Mg4Co2In5 in P2/m was studied in r2SCAN meta-GGA, where its resistivity–mean free path product along the worst axis equals 30.1 ×10⁻¹⁶ Ω m².